Relaxed structures from a DFT study of the reaction Ti-O + NH3 → Ti-NH2 + H-O of one molecule with one Ti-O bond in amorphous SrTiO3

They can include metastable forms, forms that only their symmetry keeps from distorting, and reference structures, such as a clean host or a free molecule. Many lattices were held, and may come from another functional. Learned potentials proposed many of the starting structures, and made any amorphous part.

A cell of the film with the gas or its products, at a minimum along the reaction's path (3 H, 1 N, 63 O, 21 Sr and 21 Ti atoms), relaxed in r2SCAN+rVV10:
109
Lattice="11.5329 0.0916 -0.0986 0.0963 11.2279 0.1256 -0.1031 0.1355 11.4863" pbc="T T T"
Ti 0.846 3.321 0.055
O 0.568 5.14 0.093
Ti 9.404 8.504 0.191
O 10.295 3.402 0.313
Sr 7.678 3.261 0.425
Ti 3.6 8.79 0.406
Ti 4.235 3.256 0.468
O 7.97 9.788 0.464
Sr 5.65 11.234 0.547
O 5.479 4.573 0.932
O 3.725 6.916 0.877
O 9.986 6.944 1.013
O 0.292 11.083 1.044
O 8.664 1.082 1.198
Ti 10.271 5.07 1.217
O 1.624 9.005 1.505
O 4.288 1.816 1.561
O 1.164 2.549 1.757
O 4.157 9.793 1.833
O 8.644 4.866 1.905
Sr 2.384 0.37 2.005
Sr 1.519 6.585 2.107
O 6.146 7.057 2.132
Ti 8.449 10.738 2.112
O 9.796 9.323 2.185
O 3.168 4.416 2.273
Ti 4.796 5.902 2.299
Ti 0.192 9.527 2.562
Sr 10.592 1.771 2.722
O 11.347 4.837 2.688
O 6.779 10.9 2.795
Sr 8.383 7.072 3.047
Ti 1.841 3.59 3.247
H 8.87 3.96 3.552
Sr 4.956 2.548 3.691
O 0.362 8.128 3.7
O 0.579 10.874 3.707
O 7.266 2.191 3.825
O 5.636 4.823 3.781
O 3.99 6.786 3.815
Sr 5.208 9.205 3.807
O 9.113 11.304 3.903
O 2.714 2.326 4.187
N 9.39 3.734 4.413
Ti 7.323 0.587 4.454
O 1.602 5.063 4.474
H 9.279 2.739 4.608
O 0.315 2.807 4.669
Ti 11.199 4.53 4.73
O 7.649 9.031 4.814
O 5.447 0.354 4.953
O 9.861 6.345 4.976
Ti 5.342 6.105 5.078
H 8.951 6.059 5.218
O 7.146 6.479 5.227
Sr 10.2 9.418 5.172
Sr 1.895 0.335 5.492
Sr 1.987 7.369 5.489
O 3.224 9.487 5.514
Sr 7.342 3.857 5.781
O 5.077 7.723 6.084
O 7.546 1.201 6.324
Ti 7.163 8.18 6.312
Sr 2.504 3.806 6.478
O 11.432 4.895 6.595
O 5.112 5.121 6.598
O 11.524 7.811 6.675
Ti 5.499 0.809 6.848
O 4.931 2.498 6.787
O 11.46 10.885 6.753
Ti 10.431 6.439 6.953
Ti 4.298 9.412 6.981
O 6.196 9.75 7.024
O 8.819 8.041 7.13
O 1.463 1.782 7.434
O 8.591 5.259 7.394
O 2.762 6.001 7.503
O 3.979 11.193 7.545
O 9.955 1.945 7.688
Ti -0.028 0.885 7.905
Ti 4.469 6.532 7.878
Ti 8.21 1.162 8.182
O 6.562 7.192 8.275
O 3.838 8.294 8.299
O 6.326 0.79 8.554
Sr 10.689 9.088 8.601
Sr 5.99 3.66 8.845
Ti 8.21 6.478 8.788
O 10.314 6.51 8.793
Sr 10.051 3.983 9.033
O 8.975 10.892 8.963
Sr 2.792 1.363 9.441
Sr 6.853 9.615 9.366
O 8.161 2.422 9.532
O 4.583 5.665 9.453
O 0.535 11.072 9.561
O 7.717 5.234 10.009
Sr 2.178 6.233 10.01
O 0.35 2.494 10.073
O 8.423 7.93 10.201
O 1.927 8.555 10.624
O 5.097 2.501 10.696
Sr 9.998 0.934 10.758
O 4.998 9.124 10.93
O 2.583 3.634 10.951
O 10.713 9.408 10.969
Sr 6.02 6.813 11.093
Ti 1.08 10.127 11.181
O 2.746 10.964 11.301

A cell of the film after the reaction (3 H, 1 N, 63 O, 21 Sr and 21 Ti atoms), relaxed in r2SCAN+rVV10:
109
Lattice="11.5329 0.0916 -0.0986 0.0963 11.2279 0.1256 -0.1031 0.1355 11.4863" pbc="T T T"
Ti 0.841 3.293 0.046
O 0.559 5.117 0.068
Ti 9.39 8.479 0.232
O 10.31 3.37 0.312
Sr 7.681 3.253 0.406
Ti 3.603 8.788 0.414
Ti 4.231 3.244 0.471
O 7.964 9.784 0.48
Sr 5.655 11.23 0.563
O 5.475 4.565 0.937
O 3.725 6.909 0.868
O 9.983 6.924 1.055
O 0.26 11.046 1.1
O 8.646 1.072 1.204
Ti 10.293 5.046 1.217
O 4.279 1.803 1.562
O 1.613 8.982 1.565
O 1.181 2.511 1.742
O 4.164 9.778 1.845
O 8.666 4.816 1.905
Sr 2.384 0.345 2.048
Sr 1.542 6.557 2.118
O 6.148 7.053 2.117
Ti 8.435 10.731 2.128
O 9.779 9.314 2.217
O 3.166 4.403 2.28
Ti 4.804 5.902 2.29
Ti 0.164 9.507 2.584
Sr 10.583 1.78 2.719
O 11.399 4.776 2.655
O 6.765 10.918 2.81
Sr 8.353 6.95 3.15
Ti 1.834 3.559 3.246
H 8.912 3.965 3.521
Sr 4.957 2.578 3.678
O 0.291 8.055 3.737
O 7.264 2.225 3.827
O 5.646 4.85 3.777
O 3.967 6.796 3.803
Sr 5.205 9.225 3.835
O 0.55 10.82 3.756
O 9.099 11.334 3.912
O 2.727 2.294 4.171
H 10.867 7.044 4.311
N 9.413 3.766 4.401
Ti 7.307 0.623 4.46
O 1.608 5.042 4.497
H 9.285 2.78 4.634
O 0.341 2.768 4.653
Ti 11.226 4.507 4.753
O 10.204 6.422 4.761
O 7.63 9.048 4.827
O 5.436 0.386 4.962
Ti 5.291 6.119 5.082
O 7.085 6.511 5.244
Sr 10.165 9.53 5.225
Sr 1.884 0.353 5.515
Sr 1.985 7.369 5.529
O 3.207 9.499 5.535
Sr 7.373 3.955 5.743
O 5.024 7.717 6.109
O 7.538 1.22 6.328
Ti 7.145 8.172 6.311
Sr 2.539 3.788 6.496
O 11.34 4.865 6.609
O 5.07 5.11 6.589
O 11.493 7.814 6.677
O 4.878 2.485 6.838
O 11.483 10.888 6.799
Ti 5.486 0.81 6.864
Ti 10.351 6.46 6.879
Ti 4.273 9.409 7.011
O 6.165 9.748 7.029
O 8.82 8.041 7.091
O 8.57 5.278 7.379
O 1.468 1.783 7.468
O 2.74 5.984 7.525
O 3.968 11.188 7.578
O 9.965 1.939 7.677
Ti 4.45 6.524 7.883
Ti -0.02 0.888 7.954
Ti 8.219 1.166 8.175
O 6.563 7.207 8.281
O 3.802 8.278 8.32
O 6.335 0.788 8.559
Sr 10.698 9.057 8.63
O 10.293 6.52 8.744
Sr 5.994 3.646 8.837
Ti 8.211 6.477 8.794
Sr 10.079 3.995 8.991
O 8.986 10.889 8.952
Sr 6.864 9.618 9.37
Sr 2.81 1.338 9.461
O 8.18 2.423 9.524
O 4.59 5.652 9.453
O 0.529 11.047 9.605
O 7.72 5.227 10.004
Sr 2.185 6.222 10.027
O 0.344 2.46 10.066
O 8.423 7.92 10.22
O 5.107 2.494 10.704
O 1.905 8.541 10.662
Sr 9.984 0.92 10.775
O 2.583 3.617 10.945
O 4.991 9.129 10.927
O 10.7 9.381 11.007
Sr 6.021 6.812 11.086
Ti 1.061 10.107 11.217
O 2.726 10.944 11.339

A cell of the film with the gas or its products, at a minimum along the reaction's path (3 H, 1 N, 63 O, 21 Sr and 21 Ti atoms), relaxed in r2SCAN+rVV10:
109
Lattice="11.2745 0.0599 0.3633 0.0563 11.0389 -0.1256 0.3775 -0.1313 12.0262" pbc="T T T"
Ti 0.335 0.597 0.114
O 6.848 1.195 0.292
Sr 3.38 1.91 0.425
H 8.173 8.026 0.465
Sr 8.575 10.403 0.489
O 2.04 10.875 0.459
O 0.897 2.368 0.591
O 5.827 3.828 0.698
O 2.296 8.167 0.67
O 4.757 9.925 0.708
N 8.952 7.778 1.15
O 5.798 6.559 1.209
Sr 3.25 5.893 1.344
O 0.826 5.132 1.354
Ti 5.852 8.498 1.379
H 8.572 6.884 1.505
Ti 3.07 9.547 1.467
Sr 8.538 2.532 1.658
O 8.165 5.045 1.66
Ti 10.121 5.34 1.699
H 8.609 8.357 1.94
O 10.518 0.208 2.008
Ti 0.957 3.408 2.242
Sr 11.36 8.727 2.226
Ti 6.396 5.122 2.29
O 2.789 3.491 2.379
O 7.07 9.242 2.487
O 10.245 3.749 2.587
O 4.285 1.417 2.663
O 4.175 8.357 2.709
O 2.067 9.834 2.991
O 10.156 6.623 3.113
O 6.465 3.2 3.172
O 4.688 5.074 3.2
Sr 6.361 0.44 3.269
Ti 4.558 3.088 3.329
O 0.558 1.86 3.356
O 7.015 6.117 3.779
Ti 10.322 0.389 3.932
O 8.7 1.131 3.933
O 1.126 7.497 3.999
O 10.161 9.664 4.143
O 0.711 4.4 4.172
Ti 2.818 8.335 4.162
Ti 11.232 6.152 4.514
Sr 2.642 0.686 4.683
Ti 5.383 6.426 4.802
Sr 8.3 8.119 4.768
O 3.541 6.825 4.931
O 4.263 2.671 5.064
Sr 7.862 4.102 5.121
O 5.323 0.139 5.345
Ti 11.365 2.703 5.454
O 2.664 9.408 5.554
O 10.988 0.774 5.75
O 10.102 6.571 5.802
O 6.088 7.769 5.805
Sr 2.985 4.612 6.007
O 5.46 5.141 5.964
O 1.506 2.725 6.122
O 9.887 3.296 6.245
Ti 5.265 1.552 6.44
O 6.965 2.338 6.436
Sr 11.461 8.814 6.54
Sr 8.774 0.756 6.991
Sr 4.756 9.493 7.032
O 9.011 9.21 7.064
O 1.22 6.208 7.156
O 3.474 0.9 7.253
O 7.72 4.726 7.575
Sr 10.181 5.155 7.861
O 5.882 0.524 8.047
O 5.018 2.975 7.971
Sr 5.851 6.397 8.036
Sr 1.253 1.62 8.162
Ti 6.891 3.294 8.191
O 3.539 7.887 8.407
Ti 2.392 6.529 8.504
O 3.596 5.115 8.554
O 0.359 9.134 8.645
O 6.663 8.623 8.712
Ti 8.437 8.601 8.677
O 10.287 0.806 8.934
Ti 4.297 1.109 8.944
O 8.036 2.166 9.098
O 8.964 6.923 9.216
O 2.986 2.477 9.609
O 10.906 3.388 9.586
O 4.088 10.617 9.655
Ti 4.319 3.839 9.769
O 6.224 4.343 9.824
Ti 10.866 10.477 9.966
O 1.591 6.582 10.103
O 9.012 9.74 10.068
Ti 9.648 2.259 10.151
O 1.127 0.329 10.282
Sr 2.438 9.114 10.373
O 5.311 1.952 10.497
Sr 6.317 10.324 10.5
Sr 10.714 7.469 10.807
Sr 1.265 4.182 10.913
O 8.539 3.315 11.307
O 3.704 4.368 11.348
Sr 7.771 5.676 11.3
Ti 6.795 2.621 11.429
O 10.139 1.154 11.607
O 11.238 9.644 11.773
O 10.46 5.38 11.934
O 7.193 8.433 11.854

A cell of the film with the gas or its products, at a minimum along the reaction's path (3 H, 1 N, 63 O, 21 Sr and 21 Ti atoms), relaxed in r2SCAN+rVV10:
109
Lattice="11.2745 0.0599 0.3633 0.0563 11.0389 -0.1256 0.3775 -0.1313 12.0262" pbc="T T T"
Ti 0.337 0.601 0.117
H 8.011 8.011 0.299
Sr 3.319 2.039 0.372
H 9.307 6.922 0.526
O 2.056 10.961 0.479
O 2.333 8.234 0.633
Sr 8.629 10.31 0.555
O 0.671 2.446 0.67
O 6.98 1.128 0.788
O 5.599 3.76 0.841
N 8.923 7.831 0.841
O 4.798 9.967 0.831
O 5.771 6.486 1.275
Sr 3.246 5.923 1.39
Ti 5.813 8.437 1.443
O 0.712 5.173 1.524
Ti 3.074 9.604 1.479
O 8.106 4.869 1.633
Sr 8.969 2.396 1.745
Ti 9.916 5.379 1.817
H 8.575 7.692 1.788
O 10.505 0.207 2.02
Sr 11.357 8.724 2.163
Ti 0.948 3.46 2.367
O 2.743 3.507 2.351
Ti 6.355 5.048 2.351
O 7.08 9.129 2.496
O 4.211 1.408 2.678
O 4.124 8.309 2.707
O 10.009 6.786 2.987
O 2.03 9.821 2.988
O 10.137 4.045 3.101
Sr 6.347 0.415 3.197
O 6.425 3.161 3.255
O 4.642 5.043 3.255
O 0.49 1.864 3.361
Ti 4.546 3.055 3.353
O 6.999 6.039 3.809
O 1.089 7.361 3.896
Ti 10.343 0.32 3.981
O 8.725 1.083 3.978
Ti 2.752 8.282 4.135
O 10.196 9.601 4.146
O 0.87 4.361 4.274
Ti 11.175 5.997 4.308
Sr 2.653 0.639 4.727
Sr 8.281 8.087 4.71
Ti 5.344 6.388 4.825
O 3.501 6.815 4.927
Sr 8.007 4.065 5.026
O 4.209 2.671 5.097
O 5.315 0.181 5.348
Ti 11.382 2.633 5.508
O 2.619 9.355 5.537
O 10.086 6.366 5.629
O 11.008 0.716 5.76
O 6.059 7.771 5.769
Sr 2.881 4.631 5.938
O 5.333 5.157 6.032
O 1.53 2.632 6.17
O 9.917 3.22 6.307
Ti 5.271 1.596 6.432
O 6.942 2.432 6.409
Sr 11.448 8.713 6.524
Sr 8.754 0.812 7.002
O 9.023 9.173 7.036
Sr 4.76 9.526 7.022
O 1.067 6.356 7.237
O 3.559 0.894 7.346
O 7.694 4.871 7.42
Sr 10.117 5.131 7.834
O 6.016 0.538 8.028
Sr 5.826 6.493 8.009
O 5.051 2.944 8.063
Ti 6.918 3.449 8.118
Sr 1.397 1.716 8.305
O 3.559 7.849 8.382
O 3.384 5.017 8.492
Ti 2.342 6.555 8.505
O 0.379 9.213 8.632
Ti 8.424 8.622 8.652
O 6.657 8.686 8.69
O 10.342 0.887 8.938
O 8.263 2.473 8.876
Ti 4.491 1.093 8.995
O 8.92 6.934 9.189
O 10.954 3.466 9.701
Ti 4.307 3.95 9.715
O 6.135 4.561 9.668
O 4.198 10.577 9.652
O 3.194 2.396 9.811
Ti 10.87 10.542 9.97
Ti 9.671 2.309 10.124
O 1.628 6.646 10.141
O 9.031 9.743 10.064
O 1.162 0.377 10.308
Sr 2.469 9.159 10.355
Sr 10.745 7.523 10.635
Sr 6.345 10.248 10.6
O 5.623 1.75 10.653
Sr 1.245 4.312 11.038
O 3.699 4.481 11.317
Sr 7.643 5.626 11.317
O 8.436 3.184 11.367
O 10.12 1.107 11.57
Ti 6.824 2.432 11.838
O 7.042 8.316 11.843
O 11.301 9.667 11.756
O 10.444 5.457 12.014

A cell of the film with the gas or its products, at a minimum along the reaction's path (3 H, 1 N, 63 O, 21 Sr and 21 Ti atoms), relaxed in r2SCAN+rVV10:
109
Lattice="11.2745 0.0599 0.3633 0.0563 11.0389 -0.1256 0.3775 -0.1313 12.0262" pbc="T T T"
Ti 0.425 0.588 0.064
O 6.907 1.175 0.374
Sr 3.395 2.032 0.388
O 2.151 10.897 0.421
O 0.983 2.327 0.539
H 8.457 7.791 0.553
O 2.521 8.265 0.574
Sr 8.676 10.263 0.592
O 5.713 3.753 0.705
O 4.959 10.011 0.897
O 5.744 6.496 1.147
N 9.297 7.703 1.148
Sr 3.193 6 1.337
Ti 5.952 8.432 1.44
Ti 9.944 5.686 1.478
Ti 3.207 9.624 1.468
Sr 8.711 2.524 1.614
O 8.077 4.949 1.579
Sr 0.244 8.679 1.726
O 0.368 6.166 1.775
O 10.606 0.238 1.977
O 10.532 3.919 1.976
H 8.865 7.953 2.041
Ti 6.333 5.047 2.171
Ti 0.873 3.262 2.288
O 2.649 3.675 2.275
O 7.144 9.158 2.56
O 4.122 1.491 2.664
O 4.206 8.296 2.739
O 2.148 9.851 2.965
Sr 6.25 0.443 3.056
O 6.365 3.169 3.184
O 4.636 5.094 3.17
O 0.561 1.813 3.332
Ti 4.482 3.143 3.341
O 9.422 6.249 3.399
H 8.394 6.155 3.499
O 6.978 6.106 3.709
O 8.676 1.064 3.789
Ti 10.299 0.316 3.873
O 0.467 4.338 4.037
O 1.104 7.499 3.968
O 10.175 9.603 4.029
Ti 2.788 8.323 4.141
Ti 11.143 6.148 4.254
Sr 2.635 0.665 4.697
Ti 5.334 6.454 4.745
Sr 8.255 8.274 4.815
O 3.5 6.811 4.956
O 4.178 2.717 5.075
Sr 7.755 4.129 5.124
O 5.301 0.189 5.256
Ti 11.271 2.687 5.467
O 2.64 9.392 5.546
O 10.93 0.787 5.689
O 10.267 6.585 5.749
O 6.048 7.79 5.76
O 5.449 5.168 5.912
O 1.392 2.829 6.141
Sr 2.979 4.651 6.083
O 9.787 3.264 6.223
Sr 0.247 8.555 6.224
Ti 5.259 1.566 6.388
O 6.945 2.361 6.421
Sr 8.744 0.766 6.997
O 9.024 9.235 7.043
Sr 4.74 9.509 7.011
O 3.485 0.904 7.242
O 1.199 6.239 7.303
O 7.697 4.749 7.557
Sr 10.184 5.154 7.8
O 5.906 0.529 7.968
O 5.018 2.981 7.971
Sr 5.846 6.424 7.995
Sr 1.293 1.625 8.152
Ti 6.882 3.313 8.195
O 3.564 7.89 8.417
O 3.609 5.12 8.552
Ti 2.417 6.539 8.601
O 0.396 9.165 8.638
O 6.679 8.636 8.716
Ti 8.454 8.626 8.66
O 10.305 0.816 8.903
Ti 4.362 1.106 8.928
O 8.056 2.178 9.053
O 8.993 6.948 9.139
O 3.033 2.458 9.619
O 10.919 3.382 9.558
O 4.189 10.603 9.63
Ti 4.32 3.861 9.771
O 6.203 4.382 9.8
Ti 10.887 10.505 9.955
Ti 9.658 2.25 10.12
O 9.05 9.729 10.078
O 1.179 0.361 10.236
O 1.658 6.596 10.218
Sr 2.489 9.162 10.347
O 5.388 1.919 10.485
Sr 6.375 10.28 10.584
Sr 10.752 7.523 10.737
Sr 1.181 4.136 10.918
Sr 7.774 5.723 11.241
O 8.523 3.288 11.293
O 3.639 4.392 11.332
Ti 6.822 2.563 11.483
O 10.172 1.145 11.563
O 10.382 5.421 11.725
O 11.338 9.679 11.74
O 7.27 8.369 11.918

A cell of the film after the reaction (3 H, 1 N, 63 O, 21 Sr and 21 Ti atoms), relaxed in r2SCAN+rVV10:
109
Lattice="11.2745 0.0599 0.3633 0.0563 11.0389 -0.1256 0.3775 -0.1313 12.0262" pbc="T T T"
Ti 0.445 0.564 0.052
Sr 3.389 2.052 0.339
O 2.167 10.88 0.401
O 0.995 2.297 0.542
O 2.528 8.25 0.548
O 6.966 1.115 0.61
Sr 8.69 10.24 0.601
H 8.431 7.767 0.665
O 5.594 3.715 0.771
O 4.977 9.97 0.878
O 5.751 6.463 1.145
N 9.297 7.719 1.227
Sr 3.233 6.003 1.33
Ti 3.226 9.603 1.446
Ti 9.892 5.708 1.501
Ti 5.961 8.404 1.458
Sr 8.865 2.467 1.63
O 8.063 4.875 1.585
Sr 0.265 8.692 1.714
O 0.311 6.226 1.808
O 10.629 3.964 1.88
O 10.597 0.259 1.973
H 8.913 8.021 2.127
O 2.656 3.68 2.249
Ti 6.322 5.014 2.182
Ti 0.901 3.254 2.286
O 4.117 1.479 2.649
O 7.133 9.143 2.585
O 4.204 8.275 2.712
O 2.168 9.856 2.946
Sr 6.268 0.443 3.075
O 6.359 3.164 3.217
O 4.623 5.085 3.184
O 0.547 1.813 3.329
Ti 4.484 3.125 3.331
O 9.383 6.109 3.439
H 8.34 6.116 3.518
O 6.959 6.109 3.696
O 8.691 1.071 3.822
Ti 10.302 0.301 3.882
O 0.493 4.343 4.037
O 1.103 7.51 3.97
O 10.17 9.584 4.012
Ti 2.773 8.34 4.133
Ti 11.134 6.152 4.243
Sr 2.641 0.665 4.7
Ti 5.32 6.452 4.74
Sr 8.248 8.259 4.83
O 3.497 6.84 4.941
O 4.152 2.717 5.07
Sr 7.769 4.142 5.097
O 5.282 0.204 5.27
Ti 11.272 2.668 5.47
O 2.63 9.407 5.541
O 10.926 0.77 5.683
O 10.253 6.623 5.729
O 6.039 7.791 5.754
O 5.396 5.171 5.91
Sr 2.893 4.691 5.957
O 1.393 2.799 6.146
O 9.793 3.279 6.199
Ti 5.245 1.587 6.393
O 6.916 2.417 6.409
Sr 11.496 8.656 6.56
Sr 8.722 0.801 6.983
O 9.006 9.26 7.027
Sr 4.735 9.521 7.014
O 1.156 6.276 7.225
O 3.528 0.907 7.291
O 7.676 4.831 7.496
Sr 10.158 5.175 7.782
O 5.976 0.521 7.948
O 5.035 2.949 8.028
Sr 5.796 6.458 7.969
Sr 1.385 1.708 8.23
Ti 6.895 3.391 8.167
O 3.547 7.842 8.388
O 3.464 5.048 8.466
Ti 2.345 6.53 8.548
Ti 8.447 8.642 8.643
O 0.38 9.169 8.63
O 6.673 8.634 8.717
O 10.356 0.855 8.882
O 8.196 2.335 8.898
Ti 4.472 1.076 8.961
O 8.993 6.97 9.118
O 10.951 3.429 9.61
O 4.242 10.547 9.607
O 3.168 2.383 9.746
Ti 4.284 3.929 9.713
O 6.13 4.494 9.716
Ti 10.892 10.529 9.936
Ti 9.681 2.271 10.084
O 9.044 9.756 10.062
O 1.202 0.347 10.226
O 1.58 6.593 10.164
Sr 2.492 9.144 10.315
O 5.597 1.75 10.546
Sr 6.395 10.223 10.622
Sr 10.697 7.555 10.748
Sr 1.127 4.209 11.018
Sr 7.731 5.695 11.22
O 8.457 3.204 11.301
O 3.612 4.464 11.285
O 10.178 1.136 11.528
Ti 6.831 2.45 11.688
O 10.287 5.465 11.738
O 11.345 9.683 11.738
O 7.306 8.32 11.942
